DFT results

[r2SCAN+rVV10] clean In0.5Ga0.5As(110), surface Ga atom (bonded to 3 As, and to O of the adsorbate; 0.6 Å below the adsorbate-free surface's top heavy atom) beside intact adsorbed acetylacetone (enol), coverage 0.69 per nm² (remark: the alloy is an ordered stand-in): Ga-As bond length (min) = 2.45 Å, longest Ga–As bond = 2.47 Å, length of the Ga-O bond to the adsorbed species = 2.08 Å